Crystal & Space group & Method & Theoretical least direct gap [eV] & Theoretical band gap with spin-orbit coupling [eV] & Theoretical least direct gap with spin-orbit coupling [eV] \\
\hline
Tl2WO4 & P-3m1, #164 & HSE06 & 4.41 & 4.00 & 4.22 \\
CsKSnF6 & P312, #149 & HSE06 & 7.83 & 7.81 & 7.81 \\